First-principles data

- tricarbonyl(1,3-cyclohexadiene)ruthenium adsorbed on amorphous HfO2 with 6.7 OH per nm², associative (non-dissociative) adsorption at 0.84 nm⁻²: r2SCAN+rVV10 (remark: not checked against measurements; one small patch, and a learned potential made the glass) E_ad (negative values indicate attraction to the surface) -1.05 eV
- CF2 adsorbed on bare α-quartz SiO2(0001), closed by siloxane bridges, coverage 0.70 per nm², intact: ωB97M-V//r2SCAN+rVV10 (remark: not checked against measurements) E_ad (negative values indicate attraction to the surface) -0.19 eV